r2SCAN gives the (10-10) facet of trigonal Fe2Al (P-3m1) (outermost layer Fe, subsurface Fe) a vacuum work function of 3.88 eV.

r2SCAN predicts that the (101) surface of Zr2PdSb3 (P-4m2) (ending in Sb over Sb and Zr) has a vacuum work function of 4.69 eV.

r2SCAN gives the (010) facet of orthorhombic Pt3Ge2 (Cmcm) (outermost layer Pt, subsurface 2 Ge) a vacuum work function of 4.99 eV.

r2SCAN predicts that the (10-10) facet of hexagonal ordered ZrSb0.5P0.5 (P6_3/mmc) (outermost layer Sb (out of Zr2Sb), subsurface 2 Zr (out of Zr2Sb) and 2 P) has a vacuum work function of 4.20 eV.

r2SCAN gives the (001) facet of tetragonal Ca2FeNi3Ge4 (P-4m2) (outermost layer half a layer of Ca, subsurface Ge) a vacuum work function of 2.16 eV.

r2SCAN predicts that the (001) facet of monoclinic Sc6Se2S (P2_1/c) (outermost layer Sc, subsurface Sc and S) has a vacuum work function of 3.15 eV.

r2SCAN gives the (011) facet of orthorhombic YCoC2 (Amm2) (outermost layer half a layer of Y, subsurface C) a vacuum work function of 2.42 eV.

r2SCAN predicts that the (001) surface of KCu4S3 (P4/mmm) (ending in half a plane of K over S) has a vacuum work function of 1.69 eV.

r2SCAN gives the (100) facet of cubic ErCu4Au (F-43m) (outermost layer 2 Cu, subsurface Au) a vacuum work function of 4.21 eV.

r2SCAN gives the (110) facet of orthorhombic Co5Ge3 (Cmmm) (outermost layer CoGe, subsurface Co) a vacuum work function of 4.51 eV.

r2SCAN predicts that the (100) surface of Y6C2PSe3 (C2/m) (ending in YCSe over Y) has a vacuum work function of 2.97 eV.

r2SCAN predicts that the (100) surface of NdCrOSe2 (C2/m) (ending in Se over 2 Cr) has a vacuum work function of 4.13 eV.

r2SCAN predicts that the (110) facet of tetragonal Zr3Ge (P4_2/n) (outermost layer 2 Zr, subsurface ZrGe) has a vacuum work function of 3.37 eV.

r2SCAN predicts that the (10-10) facet of hexagonal Y2RhSi3 (P6_3/mmc) (outermost layer 2 Y, subsurface Y) has a vacuum work function of 2.75 eV.

r2SCAN gives the (010) facet of triclinic Mn4Al11 (P-1) (outermost layer half a layer of Al, subsurface Al and Mn) a vacuum work function of 4.26 eV.

r2SCAN predicts that the (111) facet of cubic La4MgCo (F-43m) (outermost layer 3 La, subsurface Mg, 3 La and 3 Co) has a vacuum work function of 2.78 eV.

r2SCAN+rVV10 predicts that the (001) surface of ZnSnBi2 (I-42d) (ending in Zn (out of ZnSn) over 2 Bi) has a vacuum work function of 4.77 eV.

r2SCAN predicts that the (11-20) facet of hexagonal TlMo3Se3 (P6_3/m) (outermost layer Se (out of MoSe), subsurface Se, Mo (out of MoSe) and Se) has a vacuum work function of 4.10 eV.

r2SCAN predicts that the (010) facet of orthorhombic BaZr2F11 (Ibam) (outermost layer half a layer of BaF, subsurface 2 F) has a vacuum work function of 8.14 eV.

r2SCAN predicts that the (111) surface of ZrZn (Pm-3m) (ending in Zn over Zr) has a vacuum work function of 4.43 eV.

r2SCAN predicts that the (103) facet of tetragonal Ba2NbO4 (I4/mmm) (outermost layer half a layer of O, subsurface O and Ba) has a vacuum work function of 3.19 eV.

r2SCAN gives the (11-20) facet of rhombohedral ordered Hf0.25Zr0.75Ru (R-3m) (outermost layer HfZr3Ru4, subsurface HfZr3Ru4) a vacuum work function of 4.25 eV.

r2SCAN gives the (10-11) surface of Cr2GaN (P63/mmc) (ending in N over Ga) a vacuum work function of 4.70 eV.

r2SCAN predicts that the (210) facet of cubic perovskite SrNbO3 (outermost layer half a layer of NbO2, subsurface SrO) has a vacuum work function of 3.14 eV.